First-principles data

When perovskite-type YRh3B is calculated with r2SCAN meta-GGA, the interband ε2 (3 eV) is 13 and the interband ε2 (5 eV) is 10.